Computed values

hybrid DFT (HSE06) run on CaYO2Cl (C2/m), (010) facet, t_film = 7.9 Å finished: theoretical band-gap energy = 4.9 eV
MS-B86bl run on Pb2CdSe2Te (Immm), (010) facet, t_film = 6.1 Å finished: theoretical band-gap energy = 0.7 eV
hybrid DFT (HSE06) run on TaNb5Ru6 (Immm), (010) facet, t_film = 10.3 Å finished: theoretical band-gap energy = 0.0 eV
hybrid DFT (HSE06) run on TiVRuSn (F-43m), (110) surface, 11.1 Å film finished: theoretical band-gap energy = 0.0 eV
hybrid DFT (HSE06) run on Cr4AgZnTe2Se6 (R3m) finished: theoretical band-gap energy = 0.0 eV
hybrid DFT (HSE06) run on Nb4AuSiC2 (P-6m2), (11-20) facet, t_film = 7.9 Å finished: theoretical band-gap energy = 0.0 eV
DFT (LDA) run on ScZnSn (Pnma) finished: theoretical band-gap energy = 0.0 eV
DFT (r2SCAN) run on Mg2ZrFeRh4 (P4/mmm) finished: theoretical band-gap energy = 0.0 eV
DFT (r2SCAN) run on Ba6NiAu (P-31c), (11-20) surface, 7.7 Å film finished: theoretical band-gap energy = 0.0 eV
hybrid DFT (HSE06) run on GdAl2Si2 (P-3m1), (11-20) facet, t_film = 4.2 Å finished: theoretical band-gap energy = 0.0 eV
hybrid DFT (HSE06) run on Al2In4N4SbP (Cm) finished: theoretical band-gap energy = 0.0 eV
hybrid DFT (HSE06) run on InBiTe (Pnma), (010) facet, t_film = 4.4 Å finished: theoretical band-gap energy = 0.0 eV
HISS run on Ir2BiO6 (P-31m) (remark: not the ground state; doubtful: this method may have relaxed the cell to another structure than the given one) finished: theoretical band-gap energy = 0.0 eV
DFT (LDA) run on Pb2CdSn2S5 (R-3m), (11-20) facet, t_film = 8.1 Å finished: theoretical band-gap energy = 1.0 eV
DFT-PBEsol run on Mn2ZnC (R-3m), (11-20) facet, t_film = 5.6 Å finished: theoretical band-gap energy = 0.0 eV
r2SCAN+rVV10 run on YNi4ZnSn2 (R-3m), (11-20) facet, t_film = 10.5 Å finished: theoretical band-gap energy = 0.0 eV
HISS run on Hf4Mn3Ir (Pmmm) finished: theoretical band-gap energy = 0.0 eV
DFT (r2SCAN) run on SnZn2Sb2 (I4cm) finished: theoretical band-gap energy = 0.0 eV
HSE12+SOC run on InAlTe3 (P2_1/c), (010) facet, t_film = 16.2 Å (remark: doubtful: the cells may differ in a second way, such as a distortion that only some of them made, so their differences needn't come from the stated change) finished: theoretical band-gap energy = 1.6 eV
r2SCAN+rVV10 run on SbS2 (C2/m) finished: theoretical band-gap energy = 1.3 eV
GW (G0W0 from PBE) run on InAlS3 (Cmc21) finished: theoretical band-gap energy = 3.1 eV
hybrid DFT (HSE06) run on Nb2Mo (I4/mmm), (100) facet, t_film = 8.0 Å finished: theoretical band-gap energy = 0.0 eV
DFT (r2SCAN) run on Mn2Ni4Zn3 (C2/m), (100) facet, t_film = 11.2 Å finished: theoretical band-gap energy = 0.0 eV
hybrid DFT (HSE06) run on LiRuO3 (Pnma), (001) facet, t_film = 10.0 Å (remark: doubtful) finished: theoretical band-gap energy = 0.4 eV